PBE+rVV10L+U predicts that TaCrO4 [I4_1md] has a magnetic moment of 0.50 μB/atom.

PBE gives In2Al4P2As3Sb [Cm] (remark: doubtful: it includes the strain energy of another functional's geometry) an energy of mixing from In6P2As3Sb and Al6P2As3Sb in the Cm structure of 12.04 meV/atom.

PBEsol predicts that a neutral Si-site vacancy (V_Si) (next to 2 C) in Ge3Si2C [Cm] (36-atom cell) has a largest shift of a host atom of 0.508 Å.

PBE predicts that the (100) facet of D022-Ga3Ti (5.6 Å film) has a work function of 4.09 eV.

PBE predicts that the (11-20) surface of YSc2AlN4 [R3m] (6.4 Å film) has an electron affinity of 2.16 eV.

MACE-MPA-0 (machine-learned potential) gives the (010) facet of Sn2CuAu [Imm2] (15.8 Å film) a surface energy of 0.76 J/m2.

PW91 predicts that the (001) surface of Ta3N5 [Cmcm] (5.2 Å film) has a calculated band gap of 0.75 eV.

rVV10 gives a two-dimensional crystal of berndtite (SnS2) [P-3m1] (2 layers) a cleavage energy of 0.36 J/m2.

PET-OMat-S (machine-learned potential) predicts that Zn2Ge2AsP3 [C2] has a bulk modulus of 69 GPa.

LAK predicts that a two-dimensional crystal of PtS2 [P-3m1] (3 layers) has an electron affinity of 4.81 eV.

r2SCAN predicts that SnSb [P6_3/mmc] has a density of states within about 0.4 eV of the Fermi level of 0.413 states/eV per atom.

r2SCAN gives Br substituting for O (Br_O) (next to 2 Ta and 1 W) in WTaO4 [Cmmm] (25% Br) (remark: doubtful) a lattice constant a of 8.449 Å, a lattice constant b of 6.890 Å and a mean distance from the doped site to its 3 nearest neighbours of 2.666 Å.

rVV10 predicts that a two-dimensional crystal of MgSiTe3 [R3m] (2 layers) (remark: doubtful) has a work function of 5.71 eV.

PBE0@PBE gives a neutral Cd-on-Te antisite defect (Cd_Te) in ZnCd3S2Te2 [Cmm2] (32-atom cell) a calculated widest gap near the Fermi level of 2.115 eV and a calculated gap between filled and empty levels of 2.115 eV.

LDA+SOC gives a two-dimensional crystal of In2TeSe [P6_3mc] (2 layers) (remark: doubtful) an electron affinity of 4.63 eV.

PBE gives the (11-20) surface of Li4Mg2AuGa [R3m] (11.5 Å film) a surface energy of 0.75 J/m2.